SnPt2TiCa [I-4m2, No. 119] by r2SCAN -> a-axis lattice constant 4.198 Å, unit-cell parameter c 11.72 Å, density 9.593 g cm⁻³, mean nearest-neighbor separation 2.743 Å